Computed values

## HfSe3 in P21/m, sheet, 3 layers
LDA (VWN) results
calculated band gap: 0.29 eV
experiment: bulk HfSe3 (ZrSe3 type, P21/m): optical gap 1.02 eV (diffuse reflectance spectroscopy)

## SrHgO2, (11-20) film, about 12 Å thick, with Cd for the outermost Hg
hybrid DFT (HSE06) results
calculated band gap: 3.53 eV